ZrMg2O4 (space group C2/m), (010) face, 5.0 Å film / MACE-MPA-0 (machine-learned potential) / surface formation energy 1.40 J/m2